transition-state theory on ωB97M-V//r2SCAN+rVV10 predicts that H2 adsorbed on amorphous TiO2 with 4.1 OH/nm², functionalized by O-H* + MoOF4 → O-MoOF3* + HF (1.46 nm² surface unit cell, gas-phase pressure of 10 Pa) (remark: not checked against measurements; one patch of a glass that a learned potential made; the reference surface relaxed to a lower form) has a log10(θ) at adsorption-desorption equilibrium for the intact molecule, 250 °C, reactions ignored of -8.1.

transition-state theory on r2SCAN+rVV10 predicts that an isolated Cu adatom at an Zn-alloyed B-type step edge on Cu(111) (Zn in alternate edge sites) (remark: this method missed its lab check on barriers; the added element's arrangement is assumed; the prefactor is assumed, and may be tenfold off; only a scale, as the barrier is under 3 kT) has a step-edge exchange rate per path for adatom descent at 250 °C of 1.1e+11 s⁻¹ and a step-edge exchange rate per path for adatom descent at 400 °C of 2.1e+11 s⁻¹.

rev-vdW-DF2 gives the dissociation of adsorbed CH3I into adsorbed CH3 and I on the Ni/Si-terminated NiSi(111) surface (remark: this method missed its lab check) a forward barrier Ea,fwd, referenced to the adsorbed reactant of 0.62 eV and a transition-state energy referenced to the vapour-phase reactant of 0.00 eV.

r2SCAN+rVV10 gives polar orthorhombic (Pca21) Hf0.5Zr0.5O2 with La on 12.5% of the cation sites and Ta on 12.5% of the cation sites (stress-free, one quasi-random Hf12Zr12La4Ta4O64 cell, single domain, axis 1 the long one and 3 along the polarization as counted from fluorite) (remark: not checked against measurements; the polar phase is strongly distorted) an elastic stiffness C44 of 65 GPa, an elastic stiffness C55 of 26 GPa and an elastic stiffness C66 of 69 GPa.

r2SCAN+rVV10 gives a polar tetragonal (P4mm) BaTiO3(001) slab between the (001) faces of two short-circuited platinum electrodes (21 cation planes thick, ending in TiO2, fcc Pt strained to fit the film, abrupt single-domain model) (remark: not checked against measurements) a lower principal value of the electrode's lattice-mismatch strain when fitted to the film (positive if stretched) of 0.8 % and a higher principal epitaxial strain of the electrode on the film (tensile positive) of 0.8 %.

RPBE//rev-vdW-DF2 gives the reaction NH2NH* → NHNH* + H* on Ru(10-15) a forward barrier Ea,fwd, referenced to the adsorbed reactant of 1.02 eV.

r2SCAN-D4/SMD//B3LYP-D4 with no outer waters predicts that the aqueous complexation reaction [Fe(H2O)6]³⁺ + C6H4N3⁻ = [Fe(C6H5N3)(OH)(H2O)4]²⁺ + H2O (ligand, in any protonation state: benzotriazole) (remark: the same calculation in ωB97M-V/SMD missed its lab check; the method's mean absolute error on like measurements is 8.8 log units) has a log10 of the association constant at 25 °C of 21.5.

DFT (LDA) predicts that polar orthorhombic (Pca21) ZrO2 with Ca on 3.12% of the cation sites and compensating vacancies on 1.56% of the O sites ((111) film at -1% biaxial strain, one quasi-random Zr31CaO63 cell, single domain, axis 1 the long one and 3 along the polarization as counted from fluorite) (remark: not checked against measurements) has a piezoelectric stress constant e33 of -1.92 C/m2, a piezoelectric stress constant e31 of -0.72 C/m2, a piezoelectric stress constant e32 of -1.79 C/m2, a piezoelectric stress constant e15 of -0.08 C/m2 and a piezoelectric stress constant e24 of 0.74 C/m2.